Formula & Symmetry & System & Theory & Remark & Result \\
\hline
TiB2 & P6/mmm & Ge migration by the vacancy mechanism, on Ti's site, paired with a vacancy of Ti & optB86b-vdW on r²SCAN geometries & the same calculation in r2SCAN missed its lab check; may not be converged with the cell's size & Q at fixed vacancy concentration 4.08 eV \\
amorphous indium-zinc oxide (1:5 In:Zn) & - & Zn atom (bonded to 4 O; 3.38 Å from the defect) at an O vacancy holding two H (charge 0; as two H on metals; the missing O was bonded to 2 In and 2 Zn; nearest metals Zn at 2.1 Å, Zn at 2.1 Å, In at 2.2 Å, In at 2.8 Å and Zn at 3.2 Å) & r2SCAN & such values missed their lab check; a learned potential made the glass & ⁶⁷Zn quadrupole coupling constant (C_Q) -18.3 MHz; η$_Q$ 0.65 \\